DFT results

| Compound | Space group | Method | Magnetic moment [μB per atom] |
|---|---|---|---|
| HfV2GeSi | Pbcm | DFT-PBE | 0.00 |